[r²SCAN+rVV10] Q³ α-cristobalite SiO2(101) surface (4.9 SiOH nm⁻²), band of the skeletal bend at CH bonded to two C and Ru (mixed with the antisymmetric Ru-C stretch of CH bonded to two C and Ru; the lower in wavenumber of 2 such; 2 modes per cell) at the reacting site after the step O-H* + RuCp2 → O-Ru(C5H5)* + CpH, 1.6 nm² cell (remark: the product may have lower forms): share of the assigned vibration in the band = 59 %
[r²SCAN+rVV10] H/Si(110) (H-capped everywhere but the reacting site), band of the rock of CH3 bonded to Si (mixed with the wag of SiH2 bonded to C and Si; the higher in wavenumber of 2 such; 2 modes per cell) at the reacting site before the step SiH2CH3* → SiH* + CH4(g) (at two bonded surface atoms (Si-SiH2CH3 and Si-H)), 1.3 nm² cell: share of the assigned vibration in the band = 59 %